We ran PET-OMAD-S (machine-learned potential) on the neutral ruthenium self-interstitial in Y$_{6}$RuSb$_{2}$ (P$\bar{6}$2m) (supercell size: 27 atoms, reference: pure elements) and found that its formation enthalpy is 0.85 eV.
When a neutral Mg vacancy (next to 10 Mg) in SrMg11Ni (P-1) (26-atom cell, from the pure elements) is calculated with r2SCAN, the formation enthalpy is 0.78 eV.
When a neutral Pd-on-Au antisite (next to 4 Al, 8 Au and 1 Pd) in PdAu3Al (C2/m) (30-atom cell, from the pure elements) is calculated with PET-OMAD-S (machine-learned potential), the formation enthalpy is -0.68 eV.
We ran r2SCAN on a neutral Mo vacancy in WMoPt2 (P4/mmm) (32-atom cell, from the pure elements) and found that its formation enthalpy is 1.63 eV.
We ran PBEsol on a neutral vacancy on the aluminum sublattice in In$_{2}$AlP$_{3}$ (P2$_{1}$) (supercell size: 24 atoms, reference: pure elements) and found that its formation enthalpy is 3.98 eV.
When a neutral B vacancy in Sc2Co6B (Fm-3m) (36-atom cell, from the pure elements) is calculated with PBEsol, the formation enthalpy is 2.29 eV.
We ran HSE06 on a neutral hydrogen interstitial defect in KScSe$_{2}$ (R$\bar{3}$m) (supercell size: 28 atoms, reference: pure elements) (remark: doubtful: it includes the strain energy of another functional's geometry) and found that its formation enthalpy is 2.22 eV.
When a neutral vacancy on the zinc sublattice (site 2 of 3) in CdZn$_{5}$O$_{6}$ (C222) (supercell size: 24 atoms, reference: pure elements) is calculated with HSE06 (remark: doubtful: it includes the strain energy of another functional's geometry), the formation enthalpy is 6.45 eV.
When a neutral fluorine interstitial defect in B$_{4}$P$_{3}$Sb (Amm2) (supercell size: 64 atoms, reference: pure elements) is calculated with PBEsol, the formation enthalpy is 0.55 eV.
When the neutral fluorine self-interstitial in Cs$_{2}$IrFCl$_{5}$ (I4mm) (supercell size: 36 atoms, reference: pure elements) is calculated with r2SCAN, the formation enthalpy is -0.89 eV.
When a neutral Pt vacancy (next to 6 S) in Hf3Pt2S3Se7 (P3m1) (45-atom cell, from the pure elements) is calculated with r2SCAN+D3(BJ), the formation enthalpy is 4.90 eV.
We ran HSE06 on a neutral oxygen interstitial defect in HfTi$_{4}$MoN$_{6}$ (C2/m) (supercell size: 36 atoms, reference: pure elements) (remark: doubtful: it includes the strain energy of another functional's geometry) and found that its formation enthalpy is 0.64 eV.